Calculated properties

The (100) surface of TaNbNi (space group Fddd) (3.8 Å film) was studied in HSE06, where its computed bandgap equals 0.00 eV.